Calculated properties

[perturbation theory (r²SCAN)] Sb2TeSe2 in #166: ε∞ (AMSET input) = 27.1
[perturbation theory (r²SCAN)] AgCd2GaSe2S2 in #8: ε∞ (AMSET input) = 6.9
[perturbation theory (r²SCAN)] NaZn2GaTe4 in #121: ε∞ (AMSET input) = 7.2
[perturbation theory (r²SCAN)] Ag2GaAlTe4 in #82: ε∞ (AMSET input) = 8.7